r2SCAN+rVV10//rev-vdW-DF2 run on HCO adsorbed on Ru(0001) precovered with 5.9 C2H5 per nm², 1.02 nm² cell (remark: the same calculation in rev-vdW-DF2 missed its lab check on clean surfaces; the layer rearranges into a higher form than its reference, and a lower one may exist; an adsorbed state may be short-lived) finished: formation energy relative to CH4(g), H2O(g) and H2(g) = 1.89 eV, ΔΔE_ads vs. clean surface (positive = weaker binding) = 0.66 eV
r2SCAN+rVV10//rev-vdW-DF2 run on COOH adsorbed on Ir(211) precovered with 1.6 hfac per nm², 1.82 nm² cell, hfac: hexafluoroacetylacetonate (remark: the same calculation in rev-vdW-DF2 missed its lab check on clean surfaces) finished: formation energy relative to H2O(g), CH4(g) and H2(g) = 0.50 eV
rev-vdW-DF2 run on rhodium(1,3-cyclohexadiene)(cyclo-C(CHCH3)CHCHCHCH) adsorbate on the Rh(100) surface, chd: 1,3-cyclohexadiene (remark: this method missed its lab check; a bond is so stretched that an adsorbate may be little more than its pieces; an adsorbate's ring lies on the surface, and has nearly left its metal) finished: formation energy referenced to solid Rh and gas-phase CH4 and H2 = 9.20 eV